DFT results

crystal; symmetry; case; functional; remark; result; expt.
AgIrMo₂Ru₁₀W₂; Imm2; -; SevenNet-0 (machine-learned potential); -; bulk modulus 291 GPa; -
CdSnGeO5; C2/c; neutral Sn vacancy, 32-atom cell; BEEF-vdW; -; "net spin moment of the cell 4 μB; largest spin moment on one atom 0.760 μB"; -
gold tin antimonide (Au₂Sn₂Sb); Cmc2₁; (010)-oriented surface, 12.6 Å thick layer; HSE12s; doubtful: it includes the strain energy of another functional's geometry; surface energy 0.47 J/m2; -
Al₂AsIn₂Sb₃; P1; -; DFT-HSE06; -; formation energy -0.28 eV/atom; -
Ti2WAl; Fm-3m; Nb substituting for Ti, 1 in 16; SevenNet-0 (machine-learned potential); -; substitution energy 0.20 eV; -
La₄ZnAl₂ intermetallic; R3̄m; (101̄1)-oriented surface, 13.4 Å thick layer; HISS; -; calculated band gap 0.00 eV; -
Ta2Al; I4/mcm; (101) surface, 13.9 Å film; DFT-PBEsol; -; work function 4.22 eV; -
Ag₃AsSe₄; P4̄3m; sulfur substituting for selenium, 1-in-16 replacement; r2SCAN+SOC; -; density of states within about 0.4 eV of the Fermi level 0.374 states/eV per atom; -
calcium rhodium arsenide (Ca₂Rh₃As); R3̄m; gold substituting for rhodium, 1-in-12 replacement; DFT-r2SCAN; -; "lattice constant a 5.535 Å; lattice constant c 12.07 Å; mean distance from the doped site to its 12 nearest neighbours 2.946 Å; change in volume per atom 1.574 %"; -
Pt₂AuCu intermetallic; P6₃/mmc; -; r2SCAN+SOC; -; density of states within about 0.4 eV of the Fermi level 0.551 states/eV per atom; -
Hf4ZrTiS2Se10; P1; -; HSE06+D3; -; "density 6.397 g/cm³; mean distance to the nearest neighbour 2.580 Å; lattice constant a 7.259 Å; lattice constant b 7.384 Å; lattice constant c 9.686 Å; mean distance from Ti to its 6 nearest neighbours 2.572 Å"; -
TiRu₃RhAl₃ intermetallic; P4mm; (110)-oriented surface, 10.6 Å thick layer; SevenNet-0 (machine-learned potential); -; surface energy 2.04 J/m2; -
CoGeLaN(100) slab; P4/nmm; 5.7 Å thick layer; DFT-HSE06; -; work function 2.77 eV; -
Si; P21/m; (010) surface, 7.7 Å film, hydrogen-capped; DFT-PBEsol; -; calculated band gap 1.92 eV; bulk Si (adamantine, Fd-3m): band gap = 1.12 eV (300 K)
La3BiSe2; P-3m1; (10-10) surface, 7.6 Å film; r2SCAN+D3(BJ)-ATM; -; ionization potential 2.97 eV; -
MgCu₃Ga₂ intermetallic; P6₃/mmc; (101̄0)-oriented surface, 3.6 Å thick layer; DFT-r2SCAN; -; work function 4.42 eV; -